DFT results

normal spinel Mg2SnO4, neutral O vacancy, O-rich; r2SCAN meta-GGA; E_form 3.98 eV
LuNb3O6 [P6_322, No. 182]; r2SCAN meta-GGA; E_f -2.97 eV atom⁻¹
YGaSe2 [R-3m, No. 166]; r2SCAN+rVV10; shear modulus G 28 GPa; Young's modulus 70 GPa
LiBaMgGaSiN4 [I-4, No. 82]; r2SCAN+rVV10; density 4.78 g cm⁻³; energy above the lowest-energy combination of other phases 29 meV per atom; cohesion energy 4.69 eV atom⁻¹